formula  space group  case  functional  remark  result
Ru(0001) with 6.0 Cl per nm² on its terrace  -  etch step *RuO + *Cl → RuOCl(g) (the Ru is an adatom, and takes Cl from the terrace), 1.01 nm² cell  rev-vdW-DF2//r2SCAN+rVV10  not checked against measurements; a structure isn't fully relaxed; its electronic state is in doubt; other bonds change too; the open-shell product is less sure; the product is barely a minimum  E_des of the gaseous product 4.39 eV
near-interface V_Si in a SiO2/Si0.75Ge0.25(001) stack (Si0.75Ge0.25 strained to Si)  -  3.3 Å into the Si0.75Ge0.25 from interface 2, at a site bonded to 1 Ge + 3 Si  HISS  one site in one model; shallow levels aren't counted; the defect moves or rebonds away from this site  stable charge state for EF from EV to EC in Si0.75Ge0.25 -1 e
perovskite SrTiO3 with 1 Ca substituting for Ti and 1 O vacancy per 8 formula units  -  lowest arrangement found, stress-free, space group P1, pseudocubic axes a ≤ b ≤ c, single domain at 0 K and fixed strain  DFT-LDA  the same calculation in r2SCAN+rVV10 missed its lab check; a very soft mode makes the permittivity uncertain along one axis; the cell is polar, so this may be a frozen ferroelectric's response; omits the quantum motion that keeps real SrTiO3 non-polar  smallest principal component of the static permittivity tensor 58.3; middle eigenvalue of ε_static 104; static relative permittivity εr (maximum principal value) 133
pre-reaction complex of the gas-phase protolysis MoCl5 + H2O2 → Mo(OOH)Cl4 + HCl  -  doublet  ωB97X-D3(BJ)  -  r_H–Cl (bond formed during the reaction) 2.26 Å; Mayer bond order of the new H–Cl bond made by the reaction 0.07
low-density a-InGaZnO4 (ρ = 5.24 g/cm³)  -  O atom (neighbours Ga at 1.92 Å (which has 4 O), Ga at 1.94 Å (4 O), Zn at 2.00 Å (3 O), Zn at 2.34 Å (4 O); 2.68 Å from the defect) at an O vacancy (charge 0; the missing O was bonded to 2 In and 2 Zn; nearest metals In at 1.7 Å, Zn at 1.9 Å, In at 2.1 Å, Zn at 2.1 Å and Ga at 3.4 Å)  r2SCAN ΔSCF  not checked against measurements; a learned potential made the glass  EB(O 1s) − ⟨EB(O 1s, defect-free film)⟩ 0.46 eV
α-quartz SiO2  #154  Mg_Si-N_O associate, charge 0, spin 1/2, about C1 symmetry, nucleus: O with 1 N at 1.34 Å and 1 Si at 1.71 Å, 1.34 Å from the atom with the most spin  PBEsol on HSE06 geometries  -  ¹⁷O isotropic hyperfine coupling constant -15.9 MHz; anisotropic part b of the ¹⁷O hyperfine interaction (A∥ = a_iso + 2b) -39.5 MHz; ¹⁷O quadrupole coupling constant -11.8 MHz; spin-up minus spin-down electron count in the atom's Voronoi cell 0.228 electrons
fluorosilicate glass (SiOF) with 7% F (modelled as Si36F8O68)  -  reaction Si-O + HCl → Si-Cl + H-O of one molecule with one Si-O bond, at one 1.63 Å bond picked for a low transition state, with the attacked Si bonded to 4 O, and the leaving O to 2 Si at an angle of 132° to the bond  rev-vdW-DF2 on r2SCAN+rVV10 geometries  the same calculation in r2SCAN+rVV10 missed its lab check on reaction energies; the glass is a bond-switching model  reaction energy ΔE referenced to the isolated molecule and the bare glass, negative if favorable 0.84 eV
ferroelectric LiTaO3  R3c  interstitial Mg  DD-RSH-CAM  the guest may have taken a host atom's site  nearest-neighbor Mg-O distance (charge state +2) 2.03 Å; nearest-neighbor Mg-O distance (charge state +1) 2.04 Å